Simulation summary

| Crystal | Space group | Case | Theory | Result |
|---|---|---|---|---|
| ScOsSi₃ | Cmmm | - | revTPSS | crystallographic density D_x 6.39 g/cm3; D(E_F) 0.63 per eV per atom |
| NiPtO₃ | R3c | transition: Néel | r2SCAN+U fit to orders, Monte Carlo | T_N from exchange constants fitted to spin-configuration energies 58 K |
| CsGe₂Cl₅ (210) | Pmn2₁ | - | r2SCAN+rVV10 | surface energy per unit area 0.17 J/m² |
| ReRuB₄ | P6̄m2 | - | r2SCAN, from the Fermi surface | direction-averaged plasma frequency 4.14 eV |
| MgAu2O4 | I41/a | - | r2SCANh | atomic volume 11.8 Å^3/atom |
| TaNiGa | Cmcm | - | r2SCAN meta-GGA | crystallographic density D_x 12.42 g/cm3; decomposition energy (negative if stable) 10 meV per atom; cohesive energy per atom 5.54 eV/atom; D(E_F) 0.58 per eV per atom |
| Ti2NbCN2 | P63mc | - | DFT (PBEsol) | atomic volume 9.9 Å^3/atom |
| Cs₇NaPb₈ | Pa3̄ | - | HSE06 hybrid DFT | theoretical energy band gap 1.38 eV |